DFT results

| compound | space group | functional | result |
|---|---|---|---|
| double perovskite LiSr2ReO6 | Fm-3m | r²SCAN | nearest neighbours (Re–O) 1.87 Å; nearest neighbours (Li–O) 2.05 Å; nearest neighbours (Sr–O) 2.78 Å |
| In3Se | Imma | r2SCAN+rVV10 | nearest neighbours (In–Se) 2.84 Å |
| Ba$_3$Hf$_2$VO$_9$ | C2/m, no. 12 | r2SCAN+U | nearest neighbours (V–O) 1.89 Å; nearest neighbours (Hf–O) 2.05 Å; nearest neighbours (Ba–O) 2.84 Å |
| Yb$_5$Ru$_{19}$P$_{12}$ | P$\bar{6}$2m, no. 189 | r²SCAN | nearest neighbours (Ru–P) 2.25 Å; nearest neighbours (Yb–P) 2.96 Å; nearest neighbours (Yb–Ru) 3.01 Å |
| PdCu8 | I4/mmm | r²SCAN | nearest neighbours (Cu–Cu) 2.50 Å; nearest neighbours (Pd–Cu) 2.59 Å |
| TlZr2TaO8 | Cmmm | r²SCAN | nearest neighbours (Ta–O) 1.98 Å; nearest neighbours (Zr–O) 2.09 Å; nearest neighbours (Tl–O) 2.14 Å |
| Cr$_3$Ni$_{12}$In | P4/mmm, no. 123 | r²SCAN | nearest neighbours (Cr–Ni) 2.47 Å; nearest neighbours (Ni–Ni) 2.47 Å; nearest neighbours (Ni–In) 2.53 Å |
| Li$_3$AmSb$_2$ | P$\bar{3}$m1, no. 164 | r²SCAN | nearest neighbours (Li–Sb) 2.76 Å; nearest neighbours (Li–Li) 2.87 Å; nearest neighbours (Am–Sb) 3.23 Å |
| PtCu$_6$Ga$_2$ | C2/c, no. 15 | r²SCAN | nearest neighbours (Cu–Cu) 2.40 Å; nearest neighbours (Cu–Ga) 2.44 Å; nearest neighbours (Pt–Ga) 2.52 Å |
| Ru2WGa | Fm-3m | r²SCAN | nearest neighbours (Ru–Ga) 2.64 Å; nearest neighbours (Ru–W) 2.64 Å |
| V2MoAu | P4/mmm | r²SCAN | nearest neighbours (V–Mo) 2.62 Å; nearest neighbours (V–Au) 2.77 Å |
| Sc$_5$IrIn$_4$ | P4/mmm, no. 123 | r²SCAN | nearest neighbours (Sc–Ir) 2.79 Å; nearest neighbours (Sc–In) 3.12 Å |